{"formula": "CaOF", "sg": "C2/m, #12", "xc": "DFT-HSE06", "formation energy [eV per atom]": -3.0}
{"formula": "V2Sn2S5Se3", "sg": "Cm, #8", "case": "freestanding sheet, 1L", "xc": "rVV10", "formation energy [eV per atom]": -0.5}
{"formula": "W4Pt5Cu", "sg": "P4/mmm", "xc": "r²SCAN+SOC", "remark": "doubtful: it includes the strain energy of another functional's geometry", "formation energy [eV per atom]": -0.2}
{"formula": "In2Al4P5As", "sg": "P3m1", "xc": "PET-OMat-S (machine-learned potential)", "formation energy [eV per atom]": -0.4}